{"formula": "Bi4CdTe7", "sg": "P-3m1, trigonal", "xc": "HSE06+D3", "calculated energy band gap [eV]": 0.58}
{"formula": "BaSrMgTeO6", "sg": "F-43m", "xc": "HSE06", "E_form [eV/atom]": -2.33}
{"formula": "AgScSe2", "sg": "P-3m1, trigonal", "xc": "TASK", "calculated min. direct gap minus E_g (TASK mGGA) [eV]": 0.49}
{"formula": "ZnAl2GeN4", "sg": "I-42m, tetragonal", "xc": "Boltzmann equation in r²SCAN", "wave-like tunneling fraction of the lattice thermal conductivity at 300 K from the Boltzmann transport equation with r2SCAN [%]": 0.23, "anisotropy factor κ_lat(max)/κ_lat(min) at T = 300 K from the BTE with the r2SCAN meta-GGA": 1.11, "lattice contribution to the thermal conductivity along the least conducting axis at 300 K, calculated by solving the BTE with the r²SCAN functional [W/m-K]": 73.56, "mode-averaged phonon linewidth normalized by frequency at 300 K with the r2SCAN meta-GGA [%]": 0.4, "average κ_L (r2SCAN, 300 K) [W/m-K]": 79.04}
{"formula": "La2InN(150) slab", "sg": "Cmcm, orthorhombic", "xc": "PBEsol", "vacuum work function [eV]": 2.87}
{"formula": "Ruddlesden–Popper Na2Gd2Ti3O10", "xc": "r²SCAN+U", "remark": "without LO-TO splitting", "maximum zone-center phonon frequency (no LO-TO splitting) [1/cm]": 896}
{"formula": "Gd3GaO(100) slab", "sg": "Pnma, orthorhombic", "xc": "r2SCAN", "vacuum work function [eV]": 2.86}
{"formula": "BaBi2Ta2O9", "sg": "I4/mmm", "xc": "HSE06", "total magnetic moment per atom [Bohr magnetons per atom]": 0.00}
{"formula": "NaNd(CO3)2", "sg": "Pmc21, orthorhombic", "xc": "r²SCAN+rVV10", "maximum M_2 (longitudinal acoustic mode) [10⁻¹⁵ s³/kg]": 1.07, "Brillouin figure (n⁷p²/ρv)_max [10⁻⁹ m² s/kg]": 57.0, "pressure coefficient of the mean refractive index [10⁻³ per GPa]": 3.41, "maximum stress-optic constant C [per TPa]": 5.40}
{"formula": "Sr3FeTiO7", "sg": "Aea2, orthorhombic", "xc": "r²SCAN+U", "calculated minimum vertical gap between the valence and conduction bands [eV]": 0.76, "calculated E_g (with SOC) [eV]": 0.72}
{"formula": "Ni4Zn3Si", "sg": "P4/mmm", "xc": "r2SCAN", "cell volume per atom [A^3/atom]": 11.4}
{"formula": "CdTiO3", "sg": "Pna21", "case": "temperature: 300", "xc": "Boltzmann equation in the hybrid HSE06", "average lattice thermal conductivity at 300 K from the Boltzmann transport equation (HSE06) [W/m-K]": 3.17, "κ_L along the lowest-κ direction at 300 K (HSE06, BTE) [W/m-K]": 2.68, "highest-to-lowest directional ratio of lattice thermal conductivity κ_l at 300 K obtained by solving the BTE with HSE06": 1.30, "mean ratio of phonon linewidth to phonon frequency at 300 K from the Boltzmann equation with HSE06 force constants [%]": 5.03, "HSE06 BTE fraction of phonon thermal conductivity arising from intermode tunneling at 300 K [%]": 32.18}
{"formula": "Bi3Se4Br", "sg": "C2/m", "xc": "strained cells' stresses (r²SCAN+rVV10)", "P-wave modulus M as provided to AMSET [GPa]": 56}
{"formula": "alpha-molybdenum digermanide", "xc": "r²SCAN+rVV10", "plasma energy along the a direction [eV]": 1.28, "b-axis plasma frequency [eV]": 1.33, "c-axis plasma frequency [eV]": 1.34, "plasma frequency maximized over polarization directions [eV]": 1.34}
{"formula": "Hf(SO4)2 (hafnium disulfate)", "sg": "Pnma, orthorhombic", "xc": "r2SCAN", "phonon mean free path at 50% cumulative lattice thermal conductivity at 300 K (BTE, r2SCAN) [nm]": 6.5, "relative weight of four-phonon processes in the scattering of heat-conducting phonons at 300 K (r2SCAN Boltzmann transport) [%]": 28.8}
{"formula": "DyRu2B", "sg": "P6222, hexagonal", "xc": "r2SCAN", "remark": "4f moments left out", "total magnetic moment per atom [Bohr magnetons per atom]": 0.00}